Computed values

RPBE ΔSCF on r2SCAN+rVV10 geometries predicts that a Cl atom (bonded to Zr, and to Ru of the surface; one of 2 alike) of intact adsorbed ZrCl4 on clean Ru(0001) (adsorbate coverage of 0.99 per nm²) (remark: not checked against measurements) has a core-level Cl 2p3/2 binding-energy shift (relative to Cl bonded to Zr in gaseous ZrCl4, after adding the adsorbate-free surface's work function) of -2.39 eV.

PBEsol ΔSCF on r2SCAN+rVV10 geometries gives a Cl atom (in Cl4Ta; bonded to Ta; accepting an H bond from O; one of 3 alike) of the adsorbed product of the step O-H* + TaCl5 → O-TaCl4* + HCl on (101) surface of α-cristobalite SiO₂ with a single-silanol density of 4.9 nm⁻² (adsorbate coverage of 0.61 per nm²) (remark: not checked against measurements; the product may have lower forms) a core-level Cl 2p3/2 binding-energy shift (relative to Cl bonded to Ta in gaseous TaCl5, the mean over its unlike such atoms) of -1.21 eV.

RPBE ΔSCF on r2SCAN+rVV10 geometries predicts that a Cl atom (bonded to 3 Mo of the surface; one of 3 alike) of reacted Si(nPr)Cl3 (split into C3H7Si (on Mo) and 3 × Cl (on Mo)) on clean Mo(110) (adsorbate coverage of 0.89 per nm²) (remark: not checked against measurements; other products may be lower) has a core-level Cl 2p3/2 binding-energy shift (relative to Cl bonded to Si in gaseous Si(nPr)Cl3, after adding the adsorbate-free surface's work function) of -2.30 eV.

r2SCAN ΔSCF on r2SCAN+rVV10 geometries gives a Cl atom (bonded to Mo) of intact adsorbed MoO2Cl2 on amorphous HfO2 with 6.7 OH per nm² (coverage 0.84 per nm²) (remark: not checked against measurements; one small patch, and a learned potential made the glass) a core-level Cl 2p3/2 binding-energy shift (relative to Cl bonded to Mo in gaseous MoO2Cl2) of -2.95 eV, an initial-state part of the Cl 2p3/2 shift (relative to Cl bonded to Mo in gaseous MoO2Cl2) of -1.68 eV and a final-state (screening) part of the Cl 2p3/2 shift (relative to Cl bonded to Mo in gaseous MoO2Cl2) of -1.27 eV.

PBEsol ΔSCF on r2SCAN+rVV10 geometries predicts that a Cl atom (bonded to Si; one of 2 alike) of intact adsorbed Si2Cl6 on clean RuAl(110) (adsorbate coverage of 1.00 per nm²) (remark: not checked against measurements; at best metastable, as a reacted form is lower; a charge-transfer final state, so the main line may lie higher) has a core-level Cl 2p3/2 binding-energy shift (relative to Cl bonded to Si in gaseous Si2Cl6, after adding the adsorbate-free surface's work function) of -1.23 eV.

r2SCAN ΔSCF on r2SCAN+rVV10 geometries gives a Cl atom (bonded to Hf; one of 2 alike) of intact adsorbed HfCl4 on clean InP(110) (adsorbate coverage of 0.68 per nm²) (remark: not checked against measurements) a core-level Cl 2p3/2 binding-energy shift (relative to Cl bonded to Hf in gaseous HfCl4) of -2.51 eV, an initial-state part of the Cl 2p3/2 shift (relative to Cl bonded to Hf in gaseous HfCl4) of -0.86 eV and a final-state (screening) part of the Cl 2p3/2 shift (relative to Cl bonded to Hf in gaseous HfCl4) of -1.65 eV.

PBEsol ΔSCF on r2SCAN+rVV10 geometries predicts that a Cl atom (bonded to Al of the surface) of reacted SnCl4 (split into Cl3Sn (on Al and O) and Cl (on Al)) on bare α-Al2O3(0001) (coverage 0.73 per nm²) (remark: not checked against measurements; other products may be lower) has a core-level Cl 2p3/2 binding-energy shift (relative to Cl bonded to Sn in gaseous SnCl4) of -3.23 eV.

r2SCAN ΔSCF on r2SCAN+rVV10 geometries gives a Cl atom (bonded to Si of the surface) of reacted SiHCl3 (split into Cl2HSi (on Si) and Cl (on Si)) on clean Si(100)-p(2×2) with buckled dimers (adsorbate coverage of 0.85 per nm²) (remark: not checked against measurements; other products may be lower) a core-level Cl 2p3/2 binding-energy shift (relative to Cl bonded to Si in gaseous SiHCl3) of -2.54 eV, an initial-state part of the Cl 2p3/2 shift (relative to Cl bonded to Si in gaseous SiHCl3) of -0.34 eV and a final-state (screening) part of the Cl 2p3/2 shift (relative to Cl bonded to Si in gaseous SiHCl3) of -2.20 eV.